Calculated properties

r2SCAN+rVV10 with PBEsol's Born charges and ε∞ gives Al-substituted anatase TiO<sub>2</sub> with 2 Al on the Ti sublattice and 1 vacancy on the O sublattice per 8 f.u. (one special quasirandom structure, unstressed, P-1, a ≤ b in the ideal anatase setting, single-domain constant-strain response at 0 K) (remark: this method missed its lab check; the anatase cell is partly reconstructed) an orientationally averaged static dielectric constant of 18.4, a static κ along the a axis of 15.7, a static permittivity ε<sub>b</sub> of 21.1 and a static relative permittivity along the c axis of 18.2.

transition-state theory on rev-vdW-DF2//r2SCAN+rVV10 gives MoOCl4 adsorbed on a full inhibitor layer of aniline (bound by aniline + OH* → C6H6N* + H2O; 4.5 per nm²), less one molecule per cell, on amorphous Al<sub>2</sub>O<sub>3</sub> with 7.2 OH per 100 Å² of surface (surface cell area 1.11 nm²) (remark: not checked against measurements; one patch of a glass that a learned potential made; the slab has a lower form; with estimated vibrations) an activation energy for molecular desorption from the Arrhenius equation at 400 °C of 0.87 eV, a log10[k<sub>des</sub>,mol (s⁻¹)] at 250 °C of 9.1, a log10[k<sub>des</sub>,mol (s⁻¹)] at 400 °C of 11.0 and a log10[k<sub>des</sub>,mol (s⁻¹)] at 550 °C of 12.1.

HSE06-D3(BJ)//r2SCAN+rVV10 gives a neutral Be atom on Ga's site in H/GaN(0001) (75% H coverage of the top-layer atoms, lateral cell area 1.05 nm²) (remark: r2SCAN+rVV10 missed its lab check; the polar slab has an unscreened field) a segregation energy from the fifth atomic layer to the top atomic layer (a covered site) (negative if favourable) of -0.58 eV, a segregation energy from the fifth atomic layer to the top atomic layer (a threefold site) (negative if favourable) of -0.60 eV and an E<sub>seg</sub> (atomic layer 5 → 3, negative if favorable) of -0.06 eV.

CCSD(T)//ωB97X-D3(BJ) predicts that the gas-phase dissociative ionization e⁻ + MoO2MeCl → MoO2Cl⁺ + CH3 + 2 e⁻ (remark: not checked against measurements; some of this molecule's thresholds have a large triples correction) has a thermodynamic threshold (T = 0 K) of 12.26 eV.

r2SCAN+rVV10 predicts that the 180° domain wall on (21-30) in wurtzite SiC (an IDB* with a kink every 2½ cells, whose step moves those kinks) has a mean Si bond length inside a domain of 1.885 Å, a mean bond distance around Si atoms at the domain wall of 1.875 Å and a mean bond length l<sub>av</sub> of Si at the top of the barrier to domain-wall motion of 1.871 Å.

DFT (r2SCAN) predicts that polar o-ZrO<sub>2</sub> co-doped on the cation sublattice with Y (3.12%) and Nb (3.12%) (zero stress, single Zr<sub>30</sub>YNbO<sub>64</sub> SQS cell, homogeneous polarization switching with polar and spacer layers interchanged) (remark: not checked against measurements) has an energy of the switched state referenced to the as-built state, dopants staying on the same sites of 0.3 meV per formula unit and a half of the polarisation reversal 2P_s along the c-axis of 51.2 μC/cm2.

RPBE ΔSCF on r2SCAN+rVV10 geometries predicts that an N atom (in C4H12N2Si; bonded to 2 C and Si, and to Rh of the surface) of reacted SiH2(NMe2)2 (split into C4H12N2Si (on Rh) and 2 × H (on Rh)) on bare Rh(111) (coverage 1.01 per nm²) (remark: not checked against measurements; other products may be lower) has a core-level N 1s binding-energy shift (relative to N bonded to 2 C and Si in gaseous SiH2(NMe2)2, after adding the adsorbate-free surface's work function) of -0.06 eV.

ωB97M(2)//PBE0-D3(BJ) gives the gas-phase reaction GaMe2(NHEt) → GaHMe2 + HN=CHMe (remark: not checked against measurements) a ΔH<sub>rxn</sub> at 298 K of 141.1 kJ mol⁻¹.

ωB97X-D3(BJ) gives the encounter complex in the gas-phase addition reaction of MoO<sub>2</sub>Cl<sub>2</sub> with CH<sub>3</sub>OH yielding MoO(CH<sub>3</sub>O)(OH)Cl<sub>2</sub> (S = 0) a S − ΣS(free reactants) at 298 K, 1 bar of -151.3 J/(mol K) and a sum of Hirshfeld atomic charges Σq over the fragment from reactant 1 of -0.15 e.

transition-state theory on optB88-vdW//r2SCAN+rVV10 gives the reaction O-H* + HfCl4 → O-HfCl3* + HCl on Cu2O(100) with 5.6 bridging OH per nm² (a model of copper's native oxide) (1.43 nm² cell, gas at 10 Pa) (remark: r2SCAN+rVV10 missed its lab check on sticking probabilities; with estimated vibrations) an Arrhenius activation energy at 250 °C, relative to the adsorbed state of 0.80 eV, a base-10 logarithm of the unimolecular rate constant from the adsorbed state in s⁻¹ at 250 °C of 5.5, a log10 k<sub>r</sub> (reverse reaction, k<sub>r</sub> in s⁻¹) at 250 °C of 12.5 and a decadic logarithm of the reaction probability per incident molecule at 250 °C of 0.0.

ωB97M-V/SMD//B3LYP-D4 predicts that the fourth transition state in the aqueous cleavage of the Si-N bond of Si(NH2)3-N(SiH3)2 (a cluster model of silicon nitride) by H2SO4 (3 further explicit waters, etchant at 1 mol/L, its parts already together, associative path; at this point: Si-O forms) has a Wiberg index of the scissile Si–N bond to the leaving group of 0.74, an IAO net charge q(Si) of the central atom of 1.76 e, a partial charge on the leaving nitrogen from intrinsic atomic orbital analysis of -1.32 e and a bond order (Wiberg) of the nascent Si–O bond of 0.06.

rev-vdW-DF2//r2SCAN+rVV10 predicts that tricarbonyl(trimethylenemethane)ruthenium adsorbed on a full inhibitor layer of butylphosphonic acid (bound by BuPO3H2 + OH* → PC4H10O3* + H2O; 3.3 per nm²), less one molecule per cell, on amorphous HfO<sub>2</sub> with 6.7 OH per 100 Å² of surface (surface cell area 1.19 nm²) (remark: not checked against measurements; one patch of a glass that a learned potential made) has a molecular adsorption energy, E(surface + molecule) − E(surface) − E(molecule) of -0.76 eV.